{"formula": "an O vacancy with added Se near the interface of amorphous SiO2 on amorphous InGaZnO4 (model 2)", "case": "0.5 Å into the amorphous InGaZnO4 from interface 1", "xc": "HSE06", "remark": "one site in one model; includes a wider rearrangement of the stack; a lower structure may be missing; the defect moves or rebonds away from this site; not checked against measurements", "binding energy with respect to atomic Se (positive = exothermic binding), q = +2 → +2 [eV]": 2.05, "binding energy Eb referenced to an isolated Se atom, positive for a bound state, for the Fermi level at the valence band maximum of amorphous InGaZnO4 [eV]": 2.05, "binding energy Eb referenced to an isolated Se atom, positive for a bound state, for the Fermi level at the middle of the amorphous InGaZnO4 band gap [eV]": 2.05}